{"formula": "t-phase HfO₂ (P42/nmc) with 12.5% La (cation-site basis) and 3.12% compensating O vacancies (O-site basis)", "case": "fully relaxed Hf₂₈La₄O₆₂ supercell, one special quasi-random structure", "xc": "DFT (LDA)", "remark": "the same calculation in r2SCAN+rVV10 missed its lab check; the tetragonal cell is distorted, and is tetragonal only on average; nearer to cubic than to tetragonal", "energy above the polar orthorhombic phase (Pca2_1) [meV per formula unit]": -25.6}
{"formula": "Ti-doped Pbcn HfO₂ (3.12 cat.% Ti)", "case": "fully relaxed Hf₃₁TiO₆₄ supercell, one special quasi-random structure", "xc": "DFT (r2SCAN)", "remark": "not checked against measurements", "energy above the polar orthorhombic phase (Pca2_1) [meV per formula unit]": 10.9}
{"formula": "antipolar orthorhombic (Pbca) ZrO2 with Gd on 3.12% of the cation sites, Ga on 3.12% of the cation sites and compensating vacancies on 1.56% of the O sites", "case": "stress-free, one quasi-random Zr30GdGaO63 cell", "xc": "HSE06 on r2SCAN+rVV10 geometries", "remark": "not checked against measurements", "energy above the polar orthorhombic phase (Pca2_1) [meV per formula unit]": -5.6}
{"formula": "t-phase HfO₂ (P42/nmc) with 9.38% Be (cation-site basis) and 4.69% compensating O vacancies (O-site basis)", "case": "fully relaxed Hf₂₉Be₃O₆₁ supercell, one special quasi-random structure", "xc": "DFT (LDA)", "remark": "the same calculation in r2SCAN+rVV10 missed its lab check; the polar phase is strongly distorted; a more distorted form of the stress-free polar phase is lower; the tetragonal cell is distorted, and is tetragonal only on average", "energy above the polar orthorhombic phase (Pca2_1) [meV per formula unit]": -80.4}
{"formula": "Y/Ta co-doped orthorhombic Pbcn Hf₀.₅Zr₀.₅O₂ with 6.25% Y and 6.25% Ta on the cation sites", "case": "fully relaxed Hf₁₄Zr₁₄Y₂Ta₂O₆₄ supercell, one special quasi-random structure", "xc": "DFT (PBEsol)", "remark": "not checked against measurements", "energy above the polar orthorhombic phase (Pca2_1) [meV per formula unit]": 77.4}
{"formula": "antipolar orthorhombic Hf₀.₅Zr₀.₅O₂ (space group Pbca) in which yttrium and germanium substitute for 12.5% and 6.25% of the cations, respectively, and 3.12% of the oxygen sites are left empty to compensate", "case": "fully relaxed Hf₁₃Zr₁₃Y₄Ge₂O₆₂ supercell, one special quasi-random structure", "xc": "DFT (LDA)", "remark": "not checked against measurements", "energy above the polar orthorhombic phase (Pca2_1) [meV per formula unit]": 3.5}
{"formula": "Ga-substituted Pbca Hf₀.₅Zr₀.₅O₂ (antipolar orthorhombic), Ga/(all cations) = 12.5%, compensating O vacancy site fraction = 3.12%", "case": "fully relaxed Hf₁₄Zr₁₄Ga₄O₆₂ supercell, one special quasi-random structure", "xc": "HSE06 on r2SCAN+rVV10 geometries", "remark": "not checked against measurements", "energy above the polar orthorhombic phase (Pca2_1) [meV per formula unit]": 30.2}
{"formula": "Sn-doped tetragonal HfO₂ (P42/nmc) with 25% of the cation sites substituted", "case": "fully relaxed Hf₂₄Sn₈O₆₄ supercell, one special quasi-random structure", "xc": "DFT (PBEsol)", "remark": "the same calculation in r2SCAN+rVV10 missed its lab check; the tetragonal cell is distorted, and is tetragonal only on average", "energy above the polar orthorhombic phase (Pca2_1) [meV per formula unit]": 36.3}